Computed values

AsGa$_{3}$N$_{4}$ (R3m, #160), lattice fixed to that of InGa$_{3}$N$_{4}$ | r²SCAN | lowest optical phonon at the zone centre (negative if imaginary) -67.97 cm⁻¹
NaMgAsO$_{4}$ (I$\bar{4}$, #82) | r²SCAN | lowest optical phonon at the zone centre (negative if imaginary) 149.5 cm⁻¹ | mean electronic relative permittivity 2.352 | long-wavelength refractive index (mean over directions) 1.534 | birefringence (extraordinary less ordinary index) 0.010
La$_{2}$AuSi$_{3}$ (P$\bar{6}$m2, #187) | PET-OMat-S (machine-learned potential) | lowest optical phonon at the zone centre (negative if imaginary) 76.74 cm⁻¹
CaZnGa$_{2}$Al (I$\bar{4}$m2, #119), +3% biaxial strain parallel to (001), zero out-of-plane strain | PBEsol | lowest optical phonon at the zone centre (negative if imaginary) 70.70 cm⁻¹